* trigonal AlBNP in P3m1, trigonal, ε_biax = -0.75% in the (0001) plane: r2SCAN strain energy 1.996 meV/atom, average in-plane stress (tensile positive) -3.570 GPa
* monoclinic AgAuBa2O4 in C2/m, monoclinic, under +1.12% shear between [100] and [001]: PET-OMAD-S (machine-learned potential) strain energy 0.228 meV/atom, τ_shear 0.376 GPa